Task: estimate the PBEsol on r2SCAN+rVV10 geometries result for a short-circuited W(110)/Hf<sub>0.5</sub>Zr<sub>0.5</sub>O<sub>2</sub>(001)/W(110) capacitor with a polar Pca2_1 film (8 cation planes thick, ordered alloy, bcc W strained to fit the film, single domain, polarization counted from cubic fluorite, with Si in place of all the outermost cations at its top interface, polarized toward the top interface) (remark: the same calculation in HSE06 missed its lab check).
Answer: n-type SBH (polarization away from the interface) 1.29 eV, electron Schottky barrier height with polarization pointing toward the interface 1.02 eV, p-type Schottky barrier with polarisation pointing away from the interface 2.76 eV and depth of the valence-band maximum below the electrode Fermi level (P toward the interface) 3.03 eV

Task: estimate the PBEsol result for Hf<sub>0.5</sub>Zr<sub>0.5</sub>O<sub>2</sub>:Al (Pca2₁, 6.25% cation-site substitution, 1.56% of O sites vacant for charge balance) ((001) film, -3% biaxial strain, Hf<sub>15</sub>Zr<sub>15</sub>Al<sub>2</sub>O<sub>63</sub> SQS cell, single domain, axis 1 = long axis, axis 3 ∥ P (fluorite reference)) (remark: not checked against measurements).
Answer: elastic stiffness C<sub>44</sub> 74 GPa, elastic stiffness C<sub>55</sub> 80 GPa and elastic stiffness C<sub>66</sub> 127 GPa

Task: estimate the r2SCAN on HSE06 geometries result for the Vac<sub>O</sub>–Ge<sub>Al</sub> complex in corundum (aluminum(III) oxide) (charge 0, spin 1/2, about C1 symmetry, nucleus: O with 4 Al at 1.86 to 1.99 Å, 3.82 Å from the atom with the most spin) (remark: in a test radical the isotropic part was over 25% off the all-electron value).
Answer: isotropic hyperfine interaction with the oxygen-17 nucleus -34.6 MHz and ¹⁷O anisotropic HFCC A<sub>aniso</sub> (A∥ = A<sub>iso</sub> + 2A_aniso) -3.90 MHz

Task: estimate the r²SCAN result for a Zn atom (bonded to 4 O; 2.20 Å from the defect) at an O vacancy holding one H (charge +1; as H on metal; the missing O was bonded to 2 In and 2 Zn; nearest metals Zn at 2.0 Å, In at 2.2 Å, Zn at 2.2 Å, In at 2.3 Å and Ga at 3.7 Å) in amorphous In-Ga-Zn oxide (In:Ga:Zn = 5:1:6) (remark: such values missed their lab check; a learned potential made the glass).
Answer: nuclear quadrupole coupling constant C_Q of ⁶⁷Zn 22.3 MHz and electric field gradient asymmetry parameter 0.52

Q: What does HSE06 on r2SCAN+rVV10 geometries give for HfO<sub>2</sub>:Ce (Pca2₁, Ce on 6.25% of cation sites) ((001) film, -1% biaxial strain, one Hf<sub>30</sub>Ce<sub>2</sub>O<sub>64</sub> SQS, lowest-barrier unconstrained switching path found, 32 f.u.) (remark: not checked against measurements)?
A: The barrier height for polarization switching is 41.6 meV per formula unit.

Q: What does RPBE//r2SCAN+rVV10 give for the etch step F2(g) → F (on the site's neighbour H) + F (on the site's own Si), with the surface's Si-H parted, which frees HF (the first reaction of F2 near the Si-Si back bond of (*Si)(*SiH)2SiH) on slab of Si(110) whose top-layer atoms are each capped with one H (periodic slab with a lateral area of 1.25 nm²) (remark: not checked against measurements)?
A: The energy of the product state with respect to the non-interacting reactants is -6.22 eV.

Q: What does rev-vdW-DF2//r2SCAN+rVV10 give for the reaction SiH2CH3* → SiH2* + CH3* (decomposition of an adsorbed fragment; the group's CH3 moves to a surface Ge atom that is two bonds from its site, and its Si atom bonds to a surface Ge atom that is two bonds from its site) at the two atoms of one dimer (Ge-SiH2CH3 and Ge-H) on Ge monolayer on Si(001)-(2×1), bare except at the reaction site (2.36 nm² slab cell) (remark: r2SCAN+rVV10 missed its lab check on barriers; a state with two lone dangling bonds may have a lower, spin-polarized form; a structure isn't fully relaxed)?
A: The energy barrier is 1.65 eV and the E<sub>a</sub>,rev is 1.18 eV.

Task: estimate the r2SCAN+rVV10//rev-vdW-DF2 result for the surface reaction C<sub>2</sub>H<sub>5</sub>(ads) + O(ads) → C<sub>2</sub>H<sub>4</sub>(ads) + OH(ads) on W(110) (remark: the same calculation in rev-vdW-DF2 missed its lab check).
Answer: activation energy E<sub>a</sub> (reference: reactants adsorbed separately) 1.35 eV